1. VOCl (vanadium(III) oxychloride) (#59): revPBE+D3 formation energy from the elements -1.71 eV atom⁻¹; vs expt.: formation enthalpy = -2.097 eV/atom (298.15 K)
2. rock-salt PbSe (Fm-3m): DFT (r2SCAN) elastic modulus C33 128 GPa, elastic modulus C44 18.3 GPa, elastic modulus C66 18.3 GPa; vs expt.: C44 = 15.9 GPa (rock salt, 298 K)